Computed values

[r2SCAN+rVV10] cubic SnTe(110) covered by orthorhombic BaAu2P4(001): work of separation = 0.66 J/m², shortest distance across = 2.97 Å, interface dipole = -2.29 eV
[DFT (r2SCAN)] Cs2IrAgH6 (space group P-3m1), 193Ir Mössbauer spectrum: quadrupole splitting (Ir) = 1.36 mm/s, field gradient Vzz (Ir) = 8.79 ×10²¹ V/m², field gradient's asymmetry (Ir) = 0.00
[r2SCAN+rVV10] Ir1 Se6 V2 (space group No. 2), 193Ir nuclear gamma resonance (NGR) spectrum: quadrupole splitting (Ir) = 1.31 mm/s, field gradient Vzz (Ir) = 7.61 ×10²¹ V/m², field gradient's asymmetry (Ir) = 0.85
[hybrid DFT (HSE06)] Ag1 As1 O6 Rh1 (space group No. 163): sizes of the largest moments within atomic spheres (Rh) = 0.95 μB, sizes of the largest moments within atomic spheres (Ag) = 0.54 μB, sizes of the largest moments within atomic spheres (O) = 0.24 μB